{"compound": "PdSi", "space_group": "Pnma", "system": "MnP-type structure, axes b < a < c, in tension along [010], other stresses relaxed", "method": "DFT (r2SCAN)", "transverse strain (perpendicular to the load and to [100], at 1% tensile strain) [%]": -0.5, "transverse strain (perpendicular to the load and to [100], at 2.5% tensile strain) [%]": -1.1, "transverse strain (perpendicular to the load and to [100], at 5% tensile strain) [%]": -2.2, "transverse strain (perpendicular to the load and to [100], at 7.5% tensile strain) [%]": -3.4, "transverse strain (perpendicular to the load and to [100], at 10% tensile strain) [%]": -4.6, "transverse strain (perpendicular to the load and to [100], at 12.5% tensile strain) [%]": -5.7}
{"compound": "HfO2/SiO2 on Si0.75Ge0.25(001) strained to Si", "system": "Si atom (bonded to 1 F at 1.61 Å, 2 Ge at 2.34 to 2.35 Å and 1 Si at 2.42 Å; bonded to the added F; 0.7 Å into the Si0.75Ge0.25 from the Si0.75Ge0.25/SiO2 interface at the channel's lower face) at a Si dangling bond (backed by two Ge and one Si) with added F (charge 0; at the Si0.75Ge0.25/SiO2 interface at the channel's lower face) in a stack", "method": "HSE06 ΔSCF", "remark": "atoms' shifts narrowly missed their lab check; one small model of the interface; the alloy is an ordered stand-in; the frozen core made Si's shifts 12% too large in test molecules", "core-level Si 2p binding-energy shift (relative to the mean line inside the Si0.75Ge0.25 without the defect) [eV]": 1.06}
{"compound": "W", "space_group": "Im-3m", "system": "ordered alloy with Se on 1 of 16 W sites, neutral W15Se cell of symmetry Pm-3m, in tension along [100], other stresses relaxed", "method": "DFT (r2SCAN)", "true tensile stress (at 1% tensile strain) [GPa]": 3.55, "true tensile stress (at 2.5% tensile strain) [GPa]": 8.44, "true tensile stress (at 5% tensile strain) [GPa]": 15.2, "true tensile stress (at 7.5% tensile strain) [GPa]": 20.3, "true tensile stress (at 10% tensile strain) [GPa]": 23.8, "true tensile stress (at 12.5% tensile strain) [GPa]": 25.9}
{"compound": "CH2NC(CH3)NCH/RuAl(110) with mixed Al/Ru termination", "method": "r2SCAN+rVV10//rev-vdW-DF2", "remark": "the same calculation in rev-vdW-DF2 missed its lab check; some starts fell apart, so it may be short-lived; the slab's lower magnetic state isn't used", "formation energy (against CH4(g), NH3(g) and H2(g)) [eV]": 4.22}